Simulation summary

| crystal | space group | case | method | result |
|---|---|---|---|---|
| SrIrCuZn | No. 160 | - | PBEsol+SOC | DOS within ~0.2 eV of EF 0.446 states/eV per atom; ⟨vF⟩ 4.467 10⁵ m/s |
| α-TiCr2 | - | [111] axis strained uniaxially by -0.5% | DFT (LDA) | DOS within ~0.2 eV of EF 0.547 states/eV per atom; strain energy per atom 0.274 meV atom⁻¹; uniaxial stress σ (positive in tension) -1.050 GPa |
| Ta4Nb4MnFe | No. 65 | [010] axis strained uniaxially by +2.4% | WC | DOS within ~0.2 eV of EF 0.785 states/eV per atom |
| ErTeF | No. 129 | - | WC | DOS within ~0.2 eV of EF 5.905 states/eV per atom; spin polarization around the Fermi energy -91.85 %; largest on-site spin moment 2.516 μ_B |
| YPt2Cu | No. 139 | - | DFT-PBEsol | DOS within ~0.2 eV of EF 0.321 states/eV per atom; ⟨vF⟩ 6.530 10⁵ m/s; GH 54.77 GPa; VRH-averaged elastic modulus E 147.5 GPa; elastic constant C11 199.1 GPa; elastic constant C12 139.1 GPa |
| Ti2PtAl3 | No. 65 | - | DFT (LDA) | DOS within ~0.2 eV of EF 0.677 states/eV per atom |
| YRhNiB2C | No. 119 | - | DFT-PBEsol | DOS within ~0.2 eV of EF 0.209 states/eV per atom; GH 82.94 GPa; VRH-averaged elastic modulus E 220.4 GPa; elastic constant C11 318.2 GPa; elastic constant C12 161.9 GPa; elastic constant C13 155.8 GPa |
| LaZnAl | No. 44 | +1% isotropic strain within the (001) plane | DFT (r2SCAN) | DOS within ~0.2 eV of EF 0.405 states/eV per atom; strain energy per atom 1.570 meV atom⁻¹; mean in-plane stress (negative in compression) 1.151 GPa |
| Ge8SiC | No. 44 | -3.6% biaxial (001) strain at constant perpendicular cell length | r²SCAN+D3(BJ)-ATM | DOS within ~0.2 eV of EF 0.046 states/eV per atom |
| Sc3S2 | No. 166 | sheared by +6.75% between the [11-20] and [0001] axes | DFT (LDA) | DOS within ~0.2 eV of EF 0.929 states/eV per atom; strain energy per atom 13.27 meV atom⁻¹; shear stress 3.327 GPa |
| TaNbPdNi | No. 99 | - | DFT (r2SCAN) | DOS within ~0.2 eV of EF 0.574 states/eV per atom; ⟨vF⟩ 4.071 10⁵ m/s; polarization-averaged intraband plasma energy 4.492 eV; in-plane Drude plasma frequency 4.803 eV; Drude plasma energy ħω_p along the c axis 3.792 eV; ρ0λ averaged over transport directions 12.37 10⁻¹⁶ Ω m² |
| Ta2WAl | No. 123 | - | hybrid DFT (HSE06) | DOS within ~0.2 eV of EF 0.364 states/eV per atom; ⟨vF⟩ 4.258 10⁵ m/s |